Computed values

Compound  Symmetry  Theory  Volume [Å³ per atom]
HoNiPb5  Cm  DFT-r2SCAN  26.9